Calculated properties

crystal	case	method	remark	result
m-HfO2 (001) slab in vacuum (P21/c, 8 cation layers)	surface loading of 2 H2O for every 26 Å² of each face	r2SCAN+rVV10	not checked against measurements	mean bond length in cation plane 1 from each surface, averaged over both sides 2.131 Å; mean bond length in cation plane 2 from each surface, averaged over both sides 2.123 Å; mean bond length in cation plane 3 from each surface, averaged over both sides 2.125 Å; mean bond length in cation plane 4 from each surface, averaged over both sides 2.125 Å
N2 adsorbed on Si(100)-(2×1), with one Cl on each dimer atom	coverage 0.85 per nm², intact	rev-vdW-DF2//r2SCAN+rVV10	not checked against measurements	ΔE_ads (negative means binding) -0.08 eV
fragmentation pathway [Si(O)HBr]⁺ → SiHBr + [O]⁺ (gas phase)	-	ωB97M-V//ωB97X-D3(BJ)	not checked against measurements; the ion is at best metastable	energy of dissociation at 0 K 9.26 eV
Zn at the symmetric [1-210] tilt grain boundary with (20-21) boundary plane in hcp Ru	1 solute atom per 0.72 nm²	RPBE	only its sign in r2SCAN was checked against measurements	Rice-Wang change in work of separation per solute atom, solute left in its as-cleaved position (negative if embrittling) -0.74 eV
2H-AlN	vacancy–boron complex (V_Al–B_Al), charge 0, spin 3/2, about C1 symmetry, nucleus: B with 4 N at 1.59 to 1.67 Å, part of the defect, 1.59 Å from the atom with the most spin	PBEsol on HSE06 geometries	-	¹¹B Fermi contact term A_iso -5.95 MHz; axial part b of the boron-11 hyperfine tensor (where A∥ = a + 2b) 0.76 MHz; CQ(¹¹B) -0.40 MHz; spin density integrated over the atom's Voronoi cell -0.005 electrons
amorphous indium zinc oxide (1:2 In:Zn) with one O replaced by F	in place of an O atom that was bonded to four Zn atoms at 1.88, 1.92, 1.94 and 2.12 Å	HISS	a learned potential made the glass; not checked against measurements; one site in one model	V_O filling energy per ½F2 (charge 0 vacant, +1 occupied, εF at the CBM, negative if energy is released) -4.79 eV; V_O filling energy per ½F2 (charge +2 vacant, +1 occupied, εF at the CBM, negative if energy is released) -4.51 eV
the (111) twin boundary in β-Ga2O3	-	DFT (r2SCAN)	not checked against measurements	work of separation 2.35 J/m^2
an extra Na atom in fluorosilicate glass (SiOF) with 7% F	charge +1, mean over cells	DFT (r2SCAN)	not checked against measurements; the glass is a bond-switching model	migration energy barrier to a distance of 10 Å, referenced to the lowest site 0.47 eV